crystal	space group	system	theory	remark	result
potassium tetrabromoplatinate(II)	P4/mmm, tetragonal	selenium-on-bromine substitution ($\mathrm{Se_{Br}}$), substitution level 1/16	r2SCAN+D3(BJ)	-	cell spin magnetic moment 1 Bohr magnetons
Cu$_2$ZnSiS$_2$Se$_2$	C2, monoclinic	manganese-on-copper substitution ($\mathrm{Mn_{Cu}}$), substitution level 1/8	N12	doubtful: the moment doesn't fit the electron count, so bands are partly filled on this k-mesh	cell spin magnetic moment 4.111 Bohr magnetons; maximum local spin moment 3.455 Bohr magnetons
zinc-blende CdTe	F-43m	Zr substituting for Cd, 1 in 16	TM	doubtful: the moment doesn't fit the electron count, so bands are partly filled on this k-mesh	cell spin magnetic moment 1.749 Bohr magnetons; maximum local spin moment 0.980 Bohr magnetons
MgMnF$_4$	P2$_1$/c, monoclinic	bromine-on-fluorine substitution ($\mathrm{Br_{F}}$) (next to 1 Mg and 2 Mn), substitution level 1/24	DFT (r2SCAN)	-	cell spin magnetic moment 0.000 Bohr magnetons; maximum local spin moment 4.439 Bohr magnetons
Mg2Si	Fm-3m	Ir substituting for Mg, 1 in 32	DFT-LDA	doubtful	cell spin magnetic moment 0.002 Bohr magnetons; maximum local spin moment 0.001 Bohr magnetons
Ba$_3$HfTi$_2$O$_9$	Amm2, orthorhombic	nitrogen-on-oxygen substitution ($\mathrm{N_{O}}$) (next to 2 Ti), with 11.1% nitrogen	DFT (PBEsol)	-	cell spin magnetic moment 1 Bohr magnetons; maximum local spin moment 0.515 Bohr magnetons
lanthanum yttrium oxide	P$\bar{6}$m2, hexagonal	neutral oxygen vacancy ($\mathrm{V_{O}}$), 30-atom supercell	DFT (PBEsol)	doubtful: the moment doesn't fit the electron count, so bands are partly filled on this k-mesh	cell spin magnetic moment 0.873 Bohr magnetons; maximum local spin moment 0.038 Bohr magnetons
cubic hafnium pyrovanadate	Pa$\bar{3}$, cubic	indium-on-vanadium substitution ($\mathrm{In_{V}}$), substitution level 1/8	MVS	-	cell spin magnetic moment 1.982 Bohr magnetons; maximum local spin moment 0.451 Bohr magnetons
silica	I$\bar{4}$2d, tetragonal	antimony-on-silicon substitution ($\mathrm{Sb_{Si}}$), substitution level 1/16	DFT (r2SCAN)	-	cell spin magnetic moment 1 Bohr magnetons; maximum local spin moment 0.158 Bohr magnetons
SrCaNI	P$\bar{6}$m2, hexagonal	neutral iodine vacancy ($\mathrm{V_{I}}$) (next to 6 Sr), 32-atom supercell	SCAN	-	cell spin magnetic moment 0.994 Bohr magnetons; maximum local spin moment 0.017 Bohr magnetons
Y$_2$SiMoO$_8$	C2, monoclinic	neutral fluorine interstitial defect ($\mathrm{F_{i}}$), 24-atom supercell	DFT (PBEsol)	doubtful: it relaxed to a cell whose proportions differ from the given one's by over 8%	cell spin magnetic moment 1 Bohr magnetons; maximum local spin moment 0.205 Bohr magnetons
NbAu$_2$	P6/mmm, hexagonal	vanadium-on-niobium substitution, substitution level 1/9	DFT-LDA	doubtful	cell spin magnetic moment 0.677 Bohr magnetons
wolframite-type nickel molybdate	-	phosphorus-on-nickel substitution ($\mathrm{P_{Ni}}$), substitution level 1/4	DFT (r2SCAN)	not the ground state; doubtful	cell spin magnetic moment 5 Bohr magnetons; maximum local spin moment 1.607 Bohr magnetons
ZnTa$_2$N$_4$	I4$_1$/amd, tetragonal	copper-on-zinc substitution ($\mathrm{Cu_{Zn}}$), substitution level 1/4	PBEsol+U	doubtful: the moment doesn't fit the electron count, so bands are partly filled on this k-mesh	cell spin magnetic moment 0.708 Bohr magnetons; maximum local spin moment 0.233 Bohr magnetons
NbWV$_2$O$_8$	Cm, monoclinic	nitrogen-on-oxygen substitution ($\mathrm{N_{O}}$) (site 4 of 8), substitution level 1/24	HSE03	-	cell spin magnetic moment 14 Bohr magnetons; maximum local spin moment 1.911 Bohr magnetons
FrLiWO$_4$	I$\bar{4}$, tetragonal	neutral francium vacancy ($\mathrm{V_{Fr}}$), 28-atom supercell	TASK	-	cell spin magnetic moment 1 Bohr magnetons; maximum local spin moment 0.083 Bohr magnetons
CaBaGeS4	P2_1/m, no. 11	N-on-S substitution (site 1 of 3), 1 out of 16	DFT-LDA	-	cell spin magnetic moment 1 Bohr magnetons; maximum local spin moment 0.452 Bohr magnetons
zircon gadolinium vanadate	-	germanium-on-oxygen substitution ($\mathrm{Ge_{O}}$), substitution level 1/24	DFT (PBEsol)	-	cell spin magnetic moment 44 Bohr magnetons; maximum local spin moment 6.883 Bohr magnetons
CsCrSe2	R-3m	neutral Cs vacancy, 52-atom cell	TASK	-	cell spin magnetic moment 38 Bohr magnetons; maximum local spin moment 3.586 Bohr magnetons
HfNb3O6	R-3	Ta substituting for Hf, 1 in 4	DFT (PBEsol)	doubtful: the moment doesn't fit the electron count, so bands are partly filled on this k-mesh	cell spin magnetic moment 0.841 Bohr magnetons; maximum local spin moment 0.052 Bohr magnetons
NaLiZnO$_2$	C2/m, monoclinic	cobalt-on-lithium substitution ($\mathrm{Co_{Li}}$), substitution level 1/6	DFT (PBEsol)	-	cell spin magnetic moment 2.074 Bohr magnetons; maximum local spin moment 1.848 Bohr magnetons
wurtz-stannite AgCd$_2$GaS$_4$	-	lead-on-gallium substitution ($\mathrm{Pb_{Ga}}$), substitution level 1/4	MVS	-	cell spin magnetic moment 1.006 Bohr magnetons; maximum local spin moment 0.181 Bohr magnetons
Mg$_2$RuFeO$_6$	R3, rhombohedral	neutral ruthenium antisite on the iron site ($\mathrm{Ru_{Fe}}$), 40-atom supercell	AM05+U	doubtful: the moment doesn't fit the electron count, so bands are partly filled on this k-mesh	cell spin magnetic moment 14.84 Bohr magnetons; maximum local spin moment 4.113 Bohr magnetons
Na6S2O9	I4/mmm	neutral S vacancy, 34-atom cell	DFT (r2SCAN)	-	cell spin magnetic moment 6.001 Bohr magnetons; maximum local spin moment 1.273 Bohr magnetons
InAl$_3$P$_3$Sb	R3m, rhombohedral	neutral aluminum vacancy ($\mathrm{V_{Al}}$) (next to 1 P and 3 Sb), 32-atom supercell	PBEsol+SOC	doubtful	cell spin magnetic moment 0.975 Bohr magnetons
AgCuAl$_2$S$_4$	I$\bar{4}$2m, tetragonal	cobalt-on-aluminum substitution ($\mathrm{Co_{Al}}$), substitution level 1/8	DFT (PBEsol)	doubtful: the moment doesn't fit the electron count, so bands are partly filled on this k-mesh	cell spin magnetic moment 3.111 Bohr magnetons; maximum local spin moment 2.037 Bohr magnetons
Sr3MnN3	Cmcm	Pt substituting for Mn, 1 in 4	hybrid DFT (HSE06)	-	cell spin magnetic moment 1 Bohr magnetons; maximum local spin moment 1.803 Bohr magnetons
Ga$_4$Al$_2$P$_3$Sb$_3$	P3m1, trigonal	neutral gallium vacancy ($\mathrm{V_{Ga}}$) (site 2 of 4), 36-atom supercell	TM	doubtful: the moment doesn't fit the electron count, so bands are partly filled on this k-mesh	cell spin magnetic moment 0.647 Bohr magnetons; maximum local spin moment 0.057 Bohr magnetons
V5S8	C2/m	Co substituting for V (site 1 of 3), 1 in 10	DFT (r2SCAN)	-	cell spin magnetic moment 16 Bohr magnetons; maximum local spin moment 1.915 Bohr magnetons
4H-silicon carbide	-	sodium-on-silicon substitution ($\mathrm{Na_{Si}}$) (site 2 of 2), substitution level 1/16	DFT (PBEsol)	doubtful	cell spin magnetic moment 0.438 Bohr magnetons; maximum local spin moment 0.067 Bohr magnetons
M-type gadolinium tantalate	-	aluminum-on-tantalum substitution ($\mathrm{Al_{Ta}}$), substitution level 1/4	DFT (PBEsol)	-	cell spin magnetic moment 26 Bohr magnetons; maximum local spin moment 6.856 Bohr magnetons
RbAgO2	C2/c	P substituting for O, 1 in 16	DFT (PBEsol)	-	cell spin magnetic moment 1 Bohr magnetons; maximum local spin moment 0.423 Bohr magnetons